Mg4As2O [R-3]; r2SCAN+rVV10; cell volume per atom: 20.2 Å^3/atom
Li2Mo2O7 [Cmc21], (100)-oriented surface; r2SCAN+rVV10; semilocal ionization energy: 8.83 eV; CBM depth below vacuum (semi-local functional): 6.97 eV
Lu2CdSe4 [Imma], neutral selenium monovacancy, Se-rich; r2SCAN+rVV10; energy of formation: 2.76 eV
HoAl3 [P63/mmc]; r²SCAN; D_calc: 5.32 g/cm3; energy above the convex hull of competing phases: -22 meV per atom; DOS(E_F): 0.34 per eV per atom; vs experiment: HoAl3 (cubic, Pm-3m): density = 5.324 g/cm³ (X-ray density)